Simulation summary

amorphous In-Ga-Zn-O (In:Ga:Zn = 4:1:1), metal atom (of those within 4 Å) whose 1s level changes most at interstitial H (charge +1) / HSE06 ΔSCF on r2SCAN geometries (remark: not checked against measurements; a learned potential made the glass; without the cell's charged background, about 0.2 eV higher per unit of positive charge; some sites include a lasting rearrangement of the glass) / average Zn 2p binding energy shift for 4 sites occupied by Zn, with respect to the Zn average in the defect-free film: -0.01 eV / Zn 2p BE shift vs. the defect-free film's Zn mean (lowest of 4 Zn sites): -0.47 eV / shift in Zn 2p core-electron binding energy (ΔCEBE) from the Zn average of the film without defects, maximum of 4 zinc sites: 0.35 eV
C interstitial near the SiO2/4H-SiC(11-20) interface, in amorphous SiO2, 4.6 Å from interface 2, coordinated by 1 O and 1 Si in charge state +2 and by 1 O and 2 Si in charge state -2 / TASK (remark: one site in one model; a metastable level in HSE06; includes a wider rearrangement of the stack; its rebonding leaves an atom further out short of a bond; not converged with the cell's size; the same calculation in HSE06 missed its lab check) / position of the +2/+1 charge transition level relative to the valence-band maximum of 4H-SiC: 1.14 eV
(100)-oriented LiF surface, ligand transfer F* + SiCl2(CH3)2 → Cl* + SiFCl(CH3)2, which hands Cl to a top Li atom (originally bonded to 5 F), 1.18 nm² supercell / ωB97M-V//r2SCAN+rVV10 (remark: r2SCAN+rVV10 missed its lab check on barriers; a lower path may exist) / activation energy from the adsorbed state: 0.91 eV / transition-state energy vs. reactants at infinite separation: 0.52 eV / activation energy of the reverse reaction, measured from an intermediate: 0.29 eV
amorphous In-Ga-Zn-O (In:Ga:Zn = 1:1:2), O atom (bonded to 1 In, 1 Ga and 2 Zn; 3.08 Å from the defect) at an O vacancy holding two H (charge 0; as two H on metals; the missing O was bonded to 2 In and 2 Zn; nearest metals Zn at 1.8 Å, In at 2.2 Å, In at 2.4 Å, Zn at 2.6 Å and Ga at 3.3 Å) / DFT-r2SCAN (remark: not checked against measurements; a learned potential made the glass; with the core hole its sign may differ) / O 1s binding energy shift without final-state effects, relative to the O average in the defect-free film: 0.55 eV / initial-state O 1s core-level binding energy shift relative to the same atom in the defect-free structure: 0.25 eV
bixbyite In2O3 (Ia-3, no. 206), N interstitial, N↑ − N↓ equivalent to 2 μB at q = +1 and 1 μB at q = 0 / HISS (remark: such values missed their lab check) / reorganisation energy λ for q = +1, starting at the q = 0 equilibrium geometry: 1.30 eV / Huang–Rhys factor in charge state +1, starting from the geometry of charge state 0: 35 / ħω_eff, charge state q = +1, along the +1/0 configuration coordinate: 34 meV / reorganisation energy λ for q = 0, starting at the q = +1 equilibrium geometry: 1.43 eV / Huang–Rhys factor in charge state 0, starting from the geometry of charge state +1: 34 / ħω_eff, charge state q = 0, along the +1/0 configuration coordinate: 40 meV
polar Pca2₁ HfO2 with cation-site Y and anion-site H fractions of 6.25% and 3.12% respectively, stress-free, Hf30Y2O62H2 SQS supercell, one configuration / DFT-r2SCAN (remark: not checked against measurements) / tr(ε_∞)/3: 4.68
WCl5 on the rutile TiO2 (110) surface, bare, molecular adsorption, coverage 0.87 nm⁻² / r2SCAN+rVV10 (remark: the gap nearly closes, so it's sensitive to the cell and method; at best metastable, as a reacted form is lower in r2SCAN+rVV10) / net QTAIM charge of the adsorbate: 0.18 e / ΔE_vac on adsorption: 0.81 eV / absolute net spin population of the adsorbate from Hirshfeld analysis: 0.34 μB
diamond-cubic Ge (Fd-3m), P on Ge's site next to P on Ge's site, net spin 0 μB at charge +2 and 1 μB at charge +1 / HISS + one-dimensional multiphonon theory with HSE06 coupling (remark: the pair isn't bound at some charges; from an extrapolated curve; such values missed their lab check badly, and real capture can be far faster) / direct nonradiative multiphonon electron capture cross section at room temperature, initial charge state +2: 4.5e-14 cm²
the reaction AlCpCl2* → AlCl2* + (Cp)* on Al/Cu-terminated η2-CuAl(001) (axes b < c < a) / harmonic transition-state theory on rev-vdW-DF2 (remark: this method missed its lab check on barriers) / log10(k_f/s⁻¹) at 200 °C: 5.5 / log10(k_f/s⁻¹) at 300 °C: 6.8 / log10(k_f/s⁻¹) at 400 °C: 7.7 / 300 °C reverse rate constant per site at unit coverages, log10(k/s⁻¹): 7.4 / log10 of the reactive sticking coefficient at 300 °C: 0.0
a shorted capacitor of polar (Pca21) ZrO2 (111) between Ru(0001) electrodes, 6 cation planes thick, hcp Ru strained to fit the film, abrupt single-domain model, polarization counted from cubic fluorite, with 1/2 O removed and 1/2 F added for each outermost cation at its top interface, polarized away from the top interface / r2SCAN+rVV10 (remark: not checked against measurements) / out-of-plane polarization P_z of the film's central structure, evaluated at zero field with cubic fluorite as the reference: 37.3 μC/cm2 / electric flux density at the center of the film: 38.8 μC/cm2 / out-of-plane strain at the film center relative to bulk with the same in-plane lattice parameters: -0.1 % / average out-of-plane polar displacement of cations relative to anions in the bulk: 0.17 Å
W (Im-3m, no. 229), K at a substitutional site / RPBE on r2SCAN geometries (remark: not checked against measurements) / heat of solution of K from bulk potassium: 7.70 eV
α-cristobalite SiO2(101) with 4.9 single silanols per nm², band of the rock of CH3 bonded to Si (the highest in wavenumber of 3 such; 3 modes per cell) at the reacting site before the step O-SiMe3* + SiH2(NEt2)2 → O-SiH2(NEt2)* + SiMe3(NEt2) (earlier: SiMe3(NMe2) binds at O-H and loses NMe2 as HNMe2), 1.6 nm² cell / DFT-PBEsol (remark: such values missed their lab check in r2SCAN+rVV10) / intensity-weighted mean harmonic frequency: 831 cm-1